Calculated properties

TaSb₃S₈ (space group R3̄m) was studied in r²SCAN+rVV10, where its incompressibility equals 35 GPa.
Na₂MnZr₂Se₆ (space group C2/m) was studied in r²SCAN+rVV10 shifted to the HSE06 gap, where its refractive index along c* at a wavelength of 589 nm equals 2.75, its refractive index at 589 nm in a direction 16° from the a axis equals 3.78 and its index of refraction at 589 nm along a principal axis tilted 16° from b equals 4.03.
Within DFT-r2SCAN, BaSn2BrF5 (space group P4/nmm) is found to have an energy separation between the two highest valence bands of 0.00 eV.
Ag₂InF₆ (space group P2₁/c) was studied in DFT-r2SCAN, where its atomic volume equals 16 Å3/atom.
Within DFT-r2SCAN, La₄Ru₂Ag₃ (space group C2/c) is found to have an atomic volume of 26 Å3/atom.
Sc₂Pd₆B (space group R3̄m) was studied in DFT-r2SCAN, where its ⟨ε2^inter⟩ (800–2500 nm) equals 24.
Within r²SCAN+rVV10, Ba(O₂)F₃ (space group P1̄) is found to have a total magnetic moment per atom of 0.0 μ_B/atom.
RbFeCl3·2H2O (space group Pcca) was studied in r²SCAN+U, where its average Bader volume per Rb atom equals 28.1 Å³, its average Bader volume per Fe atom equals 10.5 Å³, its average Bader volume per O atom equals 17.7 Å³, its average Bader volume per H atom equals 2.0 Å³ and its average Bader volume per Cl atom equals 30.6 Å³.
Within DFT-r2SCAN, Mg₆Bi₂AsN (space group Fm3̄m) is found to have a nearest-neighbour Mg–N distance of 2.13 angstrom, a nearest-neighbour Mg–As distance of 2.56 angstrom and a nearest-neighbour Mg–Bi distance of 3.32 angstrom.
Within DFT-HSE06, CaTcF₆ (space group P312) is found to have a theoretical direct band gap of 4.53 eV.
Within r²SCAN+rVV10, LiPaUSe₄ (space group Imma) is found to have a nearest-neighbour Li–Se distance of 2.62 angstrom, a nearest-neighbour Pa–Se distance of 2.85 angstrom and a nearest-neighbour U–Se distance of 2.92 angstrom.
Within DFT-r2SCAN, Y₂Ni (space group Pnma) is found to have an absorptive part of the interband relative permittivity at 3 eV of 13 and an absorptive part of the interband relative permittivity at 5 eV of 5.3.
Within r²SCAN+rVV10, In₄Sn₃Bi₂ (space group C2/m) is found to have a N(EF) of 0.48 per eV per atom.
Mn₂IrGa (space group P4/mmm) was studied in DFT-r2SCAN, where its Fermi-level density of states g(EF) in the presence of SOC equals 0.50 per eV per atom.
Within DFT-r2SCAN, BaAu₃Ga₂ (space group Cmcm) is found to have a C11 of 101 GPa, a C12 of 71.1 GPa, a C13 of 56.0 GPa, a C22 of 92.3 GPa, a C23 of 57.1 GPa and a C33 of 94.6 GPa.
La2HfSe5 (space group Pnma) was studied in DFT-r2SCAN, where its energy separation between the two highest valence bands equals 0.21 eV.